Computed values

[HSE06 on r²SCAN geometries] amorphous In-Ga mixed oxide with a molar In-to-Ga ratio of 1:1, In atom (bonded to 6 O; 3.36 Å from the defect) at interstitial H (charge +1; as a hydroxyl; nearest metals In at 2.6 Å, In at 2.6 Å, In at 3.0 Å, In at 3.4 Å and In at 3.4 Å) (remark: such values missed their lab check, which had only other elements; a learned potential made the glass; the sign means little, as η is near 1): ¹¹⁵In C_Q = 151 MHz
[r²SCAN with semicore states] a-InGaZnO (In:Ga:Zn = 1:1:2), In atom (bonded to 5 O at 2.02 to 2.61 Å), no defects, quench #8 (remark: such values missed their lab check, which had only other elements; a learned potential made the glass): ¹¹⁵In C_Q = -331 MHz
[LAK on r²SCAN geometries] a-InGaZnO (In:Ga:Zn = 3:2:1), In atom (bonded to 5 O; 3.51 Å from the defect) at an O vacancy holding one H (charge -1; as H on metal; the missing O was bonded to 2 In and 1 Ga; nearest metals Ga at 1.9 Å, In at 2.3 Å, In at 2.3 Å, In at 3.3 Å and In at 3.5 Å) (remark: such values missed their lab check, which had only other elements; a learned potential made the glass; it may ionize in a larger cell; metals trap two of the electrons, and in HSE06 such forms are almost never as stable as charge +1): ¹¹⁵In C_Q = 191 MHz
[DFT-r2SCAN] amorphous In₂O₃ (a-In₂O₃), In atom (bonded to 6 O; 3.73 Å from the defect) at an O vacancy holding two H (charge 0; as two H on metals; the missing O was bonded to 3 In; nearest metals In at 2.2 Å, In at 2.3 Å, In at 2.4 Å, In at 3.2 Å and In at 3.2 Å) (remark: such values missed their lab check, which had only other elements; a learned potential made the glass): ¹¹⁵In C_Q = -105 MHz, quadrupolar asymmetry parameter ηQ = 0.22
[LAK on r²SCAN geometries] amorphous In-Zn mixed oxide with a molar In-to-Zn ratio of 1:2, In atom (bonded to 5 O; 3.37 Å from the defect) at interstitial H (charge +1; as a hydroxyl; nearest metals Zn at 2.3 Å, Zn at 2.4 Å, Zn at 2.6 Å, Zn at 2.6 Å and Zn at 2.6 Å) (remark: such values missed their lab check, which had only other elements; a learned potential made the glass; the sign means little, as η is near 1): ¹¹⁵In C_Q = -286 MHz
[HSE06 on r²SCAN geometries] amorphous In-Ga-Zn oxide (In:Ga:Zn = 2:1:2), In atom (bonded to 6 O; to 5 O without the defect; 2.57 Å from the defect) at an O vacancy holding two H (charge +2; as one H on metal and a hydroxyl; the missing O was bonded to 1 In, 1 Ga and 1 Zn; nearest metals Ga at 1.7 Å, In at 2.3 Å, Zn at 2.4 Å, In at 3.3 Å and Zn at 3.4 Å) (remark: such values missed their lab check, which had only other elements; a learned potential made the glass): ¹¹⁵In C_Q = 167 MHz
[HSE06 on r²SCAN geometries] amorphous In-Ga mixed oxide with a molar In-to-Ga ratio of 3:1, In atom (bonded to 5 O; to 4 O without the defect; 3.90 Å from the defect) at an O vacancy holding one H (charge -1; as H on metal; the missing O was bonded to 2 In and 2 Ga; nearest metals Ga at 1.8 Å, In at 2.3 Å, In at 2.6 Å, Ga at 3.4 Å and Ga at 3.5 Å) (remark: such values missed their lab check, which had only other elements; a learned potential made the glass; the structure isn't a minimum in HSE06; it may ionize in a larger cell; metals trap two of the electrons, and in HSE06 such forms are almost never as stable as charge +1; includes a lasting rearrangement of the glass): ¹¹⁵In C_Q = -159 MHz
[r²SCAN with semicore states] a-InGaZnO (In:Ga:Zn = 1:1:4), In atom (bonded to 6 O at 2.09 to 2.52 Å), no defects, quench #6 (remark: such values missed their lab check, which had only other elements; a learned potential made the glass; the sign means little, as η is near 1): ¹¹⁵In C_Q = 264 MHz
[r²SCAN with semicore states] a-InGaZnO (In:Ga:Zn = 10:1:1), In atom (bonded to 6 O at 2.10 to 2.34 Å), no defects, quench #7 (remark: such values missed their lab check, which had only other elements; a learned potential made the glass): ¹¹⁵In C_Q = 153 MHz
[DFT-r2SCAN] a-InGaZnO (In:Ga:Zn = 5:1:3), In atom (bonded to 5 O; to 6 O without the defect; 3.72 Å from the defect) at interstitial H (charge -1; as a hydroxyl; nearest metals Zn at 2.3 Å, In at 2.6 Å, Ga at 2.8 Å, In at 2.9 Å and Zn at 3.0 Å) (remark: such values missed their lab check, which had only other elements; a learned potential made the glass; it may ionize in a larger cell; metals trap two of the electrons, and in HSE06 such forms are almost never as stable as charge +1): ¹¹⁵In C_Q = -281 MHz, quadrupolar asymmetry parameter ηQ = 0.54
[LAK on r²SCAN geometries] amorphous In-Ga mixed oxide with a molar In-to-Ga ratio of 1:5, In atom (bonded to 5 O at 2.03 to 2.28 Å), no defects, quench #7 (remark: such values missed their lab check, which had only other elements; a learned potential made the glass; the sign means little, as η is near 1): ¹¹⁵In C_Q = -294 MHz
[DFT-r2SCAN] a-InGaZnO (In:Ga:Zn = 3:1:1), In atom (bonded to 6 O; to 5 O without the defect; 3.83 Å from the defect) at interstitial H (charge -1; as H on metal; nearest metals Zn at 1.6 Å, In at 1.9 Å, In at 3.0 Å, In at 3.4 Å and In at 3.5 Å) (remark: such values missed their lab check, which had only other elements; a learned potential made the glass; usually not the lowest form at this charge): ¹¹⁵In C_Q = -174 MHz, quadrupolar asymmetry parameter ηQ = 0.57
[LAK on r²SCAN geometries] amorphous In-Zn mixed oxide with a molar In-to-Zn ratio of 5:1, In atom (with a share of the trapped electrons; neighbours O at 2.20, 2.21, 2.23, 2.25 and 2.25 Å; nearest metal In at 2.78 Å; 2.31 Å from the defect) at interstitial H (charge -1; as a hydroxyl; nearest metals Zn at 2.2 Å, In at 2.3 Å, In at 2.6 Å, In at 2.8 Å and In at 3.4 Å) (remark: such values missed their lab check, which had only other elements; a learned potential made the glass; it may ionize in a larger cell; metals trap two of the electrons, and in HSE06 such forms are almost never as stable as charge +1): ¹¹⁵In C_Q = 201 MHz, quadrupolar asymmetry parameter ηQ = 0.17
[LAK on r²SCAN geometries] amorphous In-Ga-Zn oxide (In:Ga:Zn = 1:4:1), In atom (bonded to 6 O at 2.06 to 2.52 Å), defect-free, quenched sample 4 (remark: such values missed their lab check, which had only other elements; a learned potential made the glass): ¹¹⁵In C_Q = -163 MHz
[r²SCAN with semicore states] amorphous In-Ga mixed oxide with a molar In-to-Ga ratio of 2:1, In atom (bonded to 6 O at 2.09 to 2.41 Å), no defects, quench #4 (remark: such values missed their lab check, which had only other elements; a learned potential made the glass): ¹¹⁵In C_Q = -226 MHz
[LAK on r²SCAN geometries] a-InGaZnO (In:Ga:Zn = 1:2:1), In atom (with a share of the trapped electrons; neighbours O at 2.16, 2.28 and 2.52 Å; nearest metal Ga at 3.02 Å; 2.48 Å from the defect) at interstitial H (charge -1; as a hydroxyl; nearest metals In at 2.5 Å, Zn at 2.6 Å, In at 2.7 Å, In at 2.7 Å and Zn at 2.8 Å) (remark: such values missed their lab check, which had only other elements; a learned potential made the glass; it may ionize in a larger cell; metals trap two of the electrons, and in HSE06 such forms are almost never as stable as charge +1; includes a lasting rearrangement of the glass; the sign means little, as η is near 1): ¹¹⁵In C_Q = -277 MHz, quadrupolar asymmetry parameter ηQ = 0.94